We ran PBEsol on a N<sub>S</sub> center in a sheet of WS<sub>2</sub> (tungsten(IV) sulfide) (substitution level 1/24) and found that its EA is 5.40 eV. We ran RPBE on the (10-10) surface of L11 NiCu (space group R-3m) (5.0 Å film) (remark: doubtful) and found that its work function Φ is 4.53 eV. When a (10-10) slab of dhcp aluminium (12.4 Å thick film) is calculated with LDA (remark: doubtful), the density of states N(E) averaged over approximately E<sub>F</sub> ± 0.2 eV is 0.363 states/eV per atom. When Al<sub>4</sub>MoNi (space group I4/mmm) is calculated with PBEsol, the mean atomic volume is 16.9 Å³ per atom. We ran PBEsol on a (10-10) film of KSnAs (about 7 Å thick, with P for the outermost As) and found that its valence band maximum below the vacuum level is 3.11 eV. When a (001) slab of FeSi-type AlPd (7.4 Å thick film) is calculated with PBE, the work function Φ is 4.43 eV. We ran PBEsol on a (10-10) slab of NiAs-type nickel bismuthide (14.2 Å thick film) and found that its surface energy is 0.86 J m-2. We ran PBEsol on a (110) slab of antifluorite disodium selenide (19.3 Å thick film) and found that its valence band maximum below the vacuum level is 4.62 eV.